(100) As4BeCdGe2 surface (I-4, #82), half a layer of As termination above As / DFT-r2SCAN / E_surf 0.61 J/m²
(001) AsTeY surface (Pnma, #62), Y termination above Te / r2SCAN+rVV10 / E_surf 1.04 J/m²
La2O4SeSi (Pbcm, #57), V_{Si} / r2SCAN with HSE06 band edges (remark: further charges may be stable) / PL band width W(300 K) for electron capture by the -3 state 0.53 eV
Ti2VO4 (Fdd2), (010) surface, ending in 2 O over Ti2V / r2SCAN+U / perpendicular relaxation of the outermost oxygen atoms away from the slab's central plane -0.06 angstrom
SnH5C2PO3 (Cc) / r2SCAN+rVV10 / single-layer electron affinity 1.27 eV / monolayer thickness excluding van der Waals radii 9.40 angstrom / interlayer spacing in the crystal 9.15 angstrom / shortest interatomic distance between layers 2.27 angstrom
chalcopyrite-type P2SiZn, Li_{Zn} / DFT-HSE06 / charge-state transition level (-/0) referenced to the VBM 0.04 eV / charge-state transition level (-/0) under the CBM 1.94 eV
cubic Y2O3 (Ia-3), Ge on Y's site next to a vacancy of Y / DFT-HSE06 (remark: the host may rearrange around Ge_Y–v_Y(+1)) / charge-state transition level (2-/+) referenced to the VBM 1.75 eV / charge-state transition level (2-/+) under the CBM 3.91 eV
O6PbTi2 (C2/m, #12), F_{O}, 4i site, fractional coordinates 0.35, 0, 0.89, in equilibrium with the competing phases the host would decompose into / r2SCAN with HSE06 band edges / charge-state +1 formation energy (E_F at the VB maximum) -1.61 eV / charge-state 0 formation energy (E_F at the VB maximum) 0.61 eV
m-HfO2, Zr_{Hf}–Sn_{Hf} / DFT-r2SCAN / charge-state transition level (2-/0) referenced to the VBM 3.79 eV
Y3IrO6 (R-3), (10-11) surface, ending in half a plane of Ir over O and O, from the bulk band edges / DFT-r2SCAN / IP 5.01 eV
3C-CSi, He interstitial migration, q=0 / RPA+ on r2SCAN's orbitals (remark: this method missed its lab check) / three-dimensional diffusion barrier 1.56 eV
CsK2Sb (Fm-3m, #225), Sm_{K}, Δμ at the growth limit of lowest defect ΔH_f / r2SCAN+rVV10 with HSE06 band edges (remark: further charges may be stable) / charge-state +2 formation energy (E_F at the VB maximum) -1.00 eV / charge-state +1 formation energy (E_F at the VB maximum) 0.23 eV
BCl2KO3Zn2 (R32, #155), S_{Cl}, Δμ at the growth limit of lowest defect ΔH_f / r2SCAN with HSE06 band edges (remark: further charges may be stable) / defect formation energy at mid-gap 2.05 eV
H2O3PRb (P21/c, #14), Sr_{Rb}, 4e (0.05, 0.02, 0.23) / DFT-HSE06 / charge-state transition level (-/+) referenced to the VBM 6.00 eV / charge-state transition level (-/+) under the CBM 2.10 eV
Zn0.125Mg0.875SiP2 (I-42d, #122), random-alloy phase / DFT-r2SCAN / ΔH_mix 5.5 meV per atom / mixing enthalpy interaction parameter 0.200 eV per shared site / theoretical density 2.40 g/cc / volume expansion relative to Vegard's rule 0.0 %
spinel Al2S4Zn, S_{Al} / r2SCAN with HSE06 band edges / number of singly occupied orbitals in the +1 charge state 0.00 / number of singly occupied orbitals in the 0 charge state 1 / number of singly occupied orbitals in the -1 charge state 0.00